compound & case & method & remark & result \\
\hline
(101) face of α-cristobalite (SiO2) bearing 4.9 NH2 per square nanometre & reaction N-H* + GaMe3 → N-GaMe2* + CH4 (first ligand exchange), computational cell spanning 1.63 nm^2 & transition-state theory on HSE06-D3(BJ)//r2SCAN+rVV10 with a CCSD(T) cluster correction & r2SCAN+rVV10 missed its lab check on barriers; the surface is metastable, as it has a lower form & log10 of the rate of crossing the barrier in s⁻¹ (from the gas at 1 Torr, per free site, 200 °C) -4.0; log10 of the rate of crossing the barrier in s⁻¹ (from the gas at 1 Torr, per free site, 300 °C) -3.3; log10 of the rate of crossing the barrier in s⁻¹ (from the gas at 1 Torr, per free site, 400 °C) -2.7; log10 of the rate constant of crossing the barrier in s⁻¹ (from the adsorbed state, 100 °C) -7.7; log10 of the rate constant of crossing the barrier in s⁻¹ (from the adsorbed state, 200 °C) -3.4; log10 of the rate constant of crossing the barrier in s⁻¹ (from the adsorbed state, 300 °C) -0.6 \\
otherwise H-terminated Ge(110) & reaction BCl3(g) → BCl2* + Cl* (dissociative adsorption) at two bonded surface atoms (bare Ge and bare Ge), 1.36 nm² simulation cell & transition-state theory on r2SCAN+rVV10 & this method missed its lab check on barriers; a barrierless path may exist & log10 of the rate of crossing the barrier in s⁻¹ (from the gas at 1 Torr, per free site, 300 °C) 3.6; log10 of the rate of crossing the barrier in s⁻¹ (from the gas at 1 Torr, per free site, 400 °C) 3.4; log10 of the rate of crossing the barrier in s⁻¹ (from the gas at 1 Torr, per free site, 500 °C) 3.2; log10 of the rate constant of crossing the barrier in s⁻¹ (from the adsorbed state, 300 °C) 11.4; log10 of the rate constant of crossing the barrier in s⁻¹ (from the adsorbed state, 400 °C) 11.5; log10 of the rate constant of crossing the barrier in s⁻¹ (from the adsorbed state, 500 °C) 11.6 \\
H-covered Si(111) & reaction SiH3CH3(g) + H* → SiH2CH3* + H2(g) (exchange with a surface group; the two bonds swap partners) at a surface Si atom, 1.15 nm² cell & transition-state theory on HSE06-D3(BJ)//r2SCAN+rVV10 & not checked against measurements & log10 of the rate of crossing the barrier in s⁻¹ (from the gas at 1 Torr, per free site, 400 °C) -13.3; log10 of the rate of crossing the barrier in s⁻¹ (from the gas at 1 Torr, per free site, 600 °C) -9.6; log10 of the rate of crossing the barrier in s⁻¹ (from the gas at 1 Torr, per free site, 800 °C) -7.2; log10 of the rate of crossing the barrier in s⁻¹ (from the gas at 1 Torr, per free site, 1000 °C) -5.5; log10 of the rate constant of crossing the barrier in s⁻¹ (from the adsorbed state, 400 °C) -5.3; log10 of the rate constant of crossing the barrier in s⁻¹ (from the adsorbed state, 600 °C) -1.3 \\
β-Si3N4(0001) with NH2 and NH coverages of 6.0 and 6.0 nm⁻² & etch step (*N)2(*NH)SiCl + H2O(g) → (*N)2(*NH)Si(OH) + HCl(g) (H2O replacing Cl), lateral cell size: 1.50 nm² & transition-state theory on HSE06-D3(BJ)//r2SCAN+rVV10 with a ωB97M-V cluster correction & r2SCAN+rVV10 missed its lab check on barriers; the saddle may be that of another motion & log10 of the rate of crossing the barrier in s⁻¹ (from the gas at 1 Torr, per free site, 25 °C) -20.3; log10 of the rate of crossing the barrier in s⁻¹ (from the gas at 1 Torr, per free site, 250 °C) -10.0; log10 of the rate of crossing the barrier in s⁻¹ (from the gas at 1 Torr, per free site, 600 °C) -4.4; log10 of the rate constant of crossing the barrier in s⁻¹ (from the adsorbed state, 25 °C) -16.3; log10 of the rate constant of crossing the barrier in s⁻¹ (from the adsorbed state, 250 °C) -3.7; log10 of the rate constant of crossing the barrier in s⁻¹ (from the adsorbed state, 600 °C) 3.1 \\